Computed values

Ta2N (P-31m), -1.5% biaxial strain in the (0001) plane by r²SCAN -> lattice constant a 5.211 Å, lattice constant c 5.002 Å, density 15.92 g/cm³, mean distance to the nearest neighbour 2.137 Å, shortest distance from N to its first shell of neighbours 2.133 Å, longest distance from N to its first shell of neighbours 2.150 Å [observed: unstrained Ta2N (hexagonal): density = 15.86 g/cm³; unstrained Ta2N (β, P-31m): a = 5.285, c = 4.919 Å]
In₂AlAsSb₂ (F222), +3% axial strain along [001] at fixed cross-section by PBEsol -> density of states within about 0.2 eV of the Fermi level 0.411 states/eV per atom, energy relative to the unstrained cell 6.640 meV/atom, uniaxial stress, positive in tension 2.838 GPa
TiVIr₆ (P6̄m2), under 5 GPa by r²SCAN -> calculated band gap 0.0 eV
TlFeMo2O8 (P-3m1) by PBE+U -> formation energy -1.9 eV per atom
Mg₃Y₄Ga (P4/mmm), (001)-plane biaxial strain: +1.5% by r²SCAN -> density of states within about 0.2 eV of the Fermi level 0.892 states/eV per atom, energy relative to the unstrained cell 2.293 meV/atom, mean in-plane stress, positive in tension 0.988 GPa
Mo4ReS6Te4 (R3m), at 2 GPa by r²SCAN+D3(BJ) -> density of states within about 0.4 eV of the Fermi level 0.266 states/eV per atom
Sr2HfZrP4 (Imma) by GAM (remark: doubtful: it includes the strain energy of another functional's geometry) -> formation energy -0.5 eV per atom
Sb₂RuFeO₆ (Cm) by MACE-MPA-0 (machine-learned potential) (remark: doubtful: it relaxed to a cell whose proportions differ from the given one's by over 8%) -> bulk modulus 72 GPa
Ba2Cu2CoO2Se2 (I4/mmm) by AM05 -> net magnetic moment 0.2 μB per atom
Co7Sn (Fm-3m), +0.8% uniaxial strain along [110] by LAK -> net magnetic moment 1.5 μB per atom
Ir₂RhCo₄Ni (P4/mmm) by PBEsol -> lowest optical phonon at the zone centre (negative if imaginary) 109.1 cm⁻¹
In₄Ga₂P₃As₃ (P3m1) by r²SCAN -> transverse speed of sound in a polycrystal 2.659 km/s, elastic Debye temperature 300.6 K
In₄AlP₃Sb₂ (I4̄m2) by vdW-DF2 -> elastic constant C44 30.02 GPa, Poisson's ratio (Hill average) 0.259, Vickers hardness (empirical estimate) 3.512 GPa, longitudinal speed of sound in a polycrystal 4.048 km/s, transverse speed of sound in a polycrystal 2.310 km/s, elastic Debye temperature 242.4 K
CdFeC₂O₆ (R3̄), ferromagnetic (101̄0) sheets with alternating magnetization by PBE0 -> net magnetic moment 0.0 μB per atom
NaGaCl₃Br (Cm), Cm site ordering, fraction of unlike pairs = 44% by PBEsol -> volume 30 Å³ per atom
Al₃B₃Sb₄As₂ (P3m1) by r²SCAN -> lattice constant a 3.922 Å, lattice constant c 19.66 Å, density 4.755 g/cm³, mean distance to the nearest neighbour 2.341 Å